Q: What does r2SCAN give for the (010) surface of MgAl2SiN4 in Pmn21?
A: The surface energy is 2.14 J/m².